Calculated properties

Within r2SCAN+rVV10, monoclinic (P21/c) ZrO2 with Sc on 12.5% of the cation sites and Nb on 12.5% of the cation sites (stress-free, one quasi-random Zr24Sc4Nb4O64 cell) (remark: not checked against measurements) is found to have a minimum pseudocubic lattice parameter of 5.095 Å, an intermediate-length cell edge in the pseudocubic setting of 5.200 Å and a longest pseudocubic lattice constant of 5.263 Å.
Within PBEsol, P21/c HfO2 with 25% Zr on the cation sublattice in a layered arrangement that sequentially fills neighboring cation planes normal to the polar-phase a axis (fully relaxed Hf24Zr8O64 supercell) is found to have a minimum pseudocubic lattice parameter of 5.106 Å, an intermediate-length cell edge in the pseudocubic setting of 5.183 Å and a longest pseudocubic lattice constant of 5.280 Å.
monoclinic (P21/c) HfO2 with Sc on 12.5% of the cation sites and compensating vacancies on 3.12% of the O sites (stress-free, one quasi-random Hf28Sc4O62 cell) was studied in HSE06 (remark: not checked against measurements), where its minimum pseudocubic lattice parameter equals 5.142 Å, its intermediate-length cell edge in the pseudocubic setting equals 5.158 Å and its longest pseudocubic lattice constant equals 5.296 Å.
Within r2SCAN, P42/nmc tetragonal HfO2, Cd on 9.38% of cation sites, compensating O vacancies on 4.69% of O sites (0 GPa, Hf29Cd3O61 quasirandom supercell, single configuration) (remark: not checked against measurements; the tetragonal cell is distorted, and is tetragonal only on average) is found to have a minimum pseudocubic lattice parameter of 5.104 Å, an intermediate-length cell edge in the pseudocubic setting of 5.109 Å and a longest pseudocubic lattice constant of 5.146 Å.
Within PBEsol, antipolar orthorhombic (Pbca) Hf0.5Zr0.5O2 with Ce on 6.25% of the cation sites (stress-free, one quasi-random Hf15Zr15Ce2O64 cell) is found to have a minimum pseudocubic lattice parameter of 5.036 Å, an intermediate-length cell edge in the pseudocubic setting of 5.085 Å and a longest pseudocubic lattice constant of 5.250 Å.
Within r2SCAN+rVV10, P42/nmc tetragonal ZrO2, La on 6.25% of cation sites, compensating O vacancies on 1.56% of O sites (coherent with the (111) plane of the polar phase at +3% biaxial strain, in its own most stable orientation, one SQS supercell (Zr30La2O63)) (remark: not checked against measurements; the tetragonal cell is distorted, and is tetragonal only on average) is found to have a minimum pseudocubic lattice parameter of 5.170 Å, an intermediate-length cell edge in the pseudocubic setting of 5.183 Å and a longest pseudocubic lattice constant of 5.298 Å.
Within LDA, Mn-doped antipolar orthorhombic Pbca Hf0.5Zr0.5O2 with 3.12% Mn on the cation sites and 1.56% charge-compensating O vacancies on the O sites (0 GPa, Zr16Hf15MnO63 quasirandom supercell, single configuration) (remark: not checked against measurements) is found to have a minimum pseudocubic lattice parameter of 4.965 Å, an intermediate-length cell edge in the pseudocubic setting of 5.028 Å and a longest pseudocubic lattice constant of 5.190 Å.
monoclinic (P21/c) Hf0.5Zr0.5O2 with Y on 6.25% of the cation sites and compensating vacancies on 1.56% of the O sites (clamped to the polar phase's (001) plane at -2% biaxial strain, in its own lowest orientation, one quasi-random Hf15Zr15Y2O63 cell) was studied in PBEsol (remark: not checked against measurements), where its minimum pseudocubic lattice parameter equals 4.949 Å, its intermediate-length cell edge in the pseudocubic setting equals 5.148 Å and its longest pseudocubic lattice constant equals 5.388 Å.
Hf0.5Zr0.5O2 in the monoclinic P21/c phase with cation-site fractions of 6.25% Gd and 6.25% Ga and a compensating O-site vacancy fraction of 3.12% (0 GPa, Hf14Zr14Gd2Ga2O62 quasirandom supercell, single configuration) was studied in HSE06 (remark: not checked against measurements), where its minimum pseudocubic lattice parameter equals 5.156 Å, its intermediate-length cell edge in the pseudocubic setting equals 5.182 Å and its longest pseudocubic lattice constant equals 5.320 Å.
Within LDA, HfO2 (Pca2₁) (on a (011) polar-phase template at +1% epitaxial strain, each phase in its own minimum-energy orientation) (remark: not checked against measurements) is found to have a minimum pseudocubic lattice parameter of 4.978 Å, an intermediate-length cell edge in the pseudocubic setting of 5.004 Å and a longest pseudocubic lattice constant of 5.234 Å.
antipolar orthorhombic Pbca Hf0.5Zr0.5O2 with a silicon cation fraction of 6.25% (coherent with the (001) plane of the polar phase at +1% biaxial strain, in its own most stable orientation, one SQS supercell (Hf15Zr15Si2O64)) was studied in r2SCAN+rVV10 (remark: not checked against measurements), where its minimum pseudocubic lattice parameter equals 4.942 Å, its intermediate-length cell edge in the pseudocubic setting equals 5.073 Å and its longest pseudocubic lattice constant equals 5.347 Å.
P42/nmc tetragonal Hf0.5Zr0.5O2, Co on 9.38% of cation sites, compensating O vacancies on 4.69% of O sites (0 GPa, Zr15Hf14Co3O61 quasirandom supercell, single configuration) was studied in r2SCAN+rVV10 (remark: not checked against measurements), where its minimum pseudocubic lattice parameter equals 5.061 Å, its intermediate-length cell edge in the pseudocubic setting equals 5.066 Å and its longest pseudocubic lattice constant equals 5.148 Å.